Calculated properties

amorphous InGaZnO4 with 6.9 OH per nm², surface Ga atom (bonded to 4 O; 1.7 Å below the adsorbate-free surface's top heavy atom; one of 2 alike) beside the adsorbed product of the step O-H* + O-Mg(C5H5)* → (O)2Mg* + CpH (earlier: MgCp2 binds at O-H and loses Cp as CpH), coverage 0.86 per nm²
functional: PBEsol ΔSCF on r²SCAN+rVV10 geometries
remark: its lab check passed, but had no case like this; one small patch, and a learned potential made the glass; the surface is metastable, as it has a lower form; the product may have lower forms
ΔEB(Ga 2p3/2) relative to the substrate line: -0.05 eV

bare GaN(10-10), surface Ga atom (bonded to 3 N, and to S of the adsorbate; 0.1 Å above the adsorbate-free surface's top heavy atom) beside reacted EtSH (split into C2H5S (on Ga) and H (on N)), coverage 1.01 per nm²
functional: r²SCAN ΔSCF on r²SCAN+rVV10 geometries
remark: its lab check passed, but had no case like this; other products may be lower
ΔEB(Ga 2p3/2) relative to the substrate line: 0.28 eV
initial-state contribution to the substrate-referenced gallium 2p3/2 binding-energy shift: 0.19 eV
final-state component of the Ga 2p3/2 CLS (referenced to the substrate line): 0.09 eV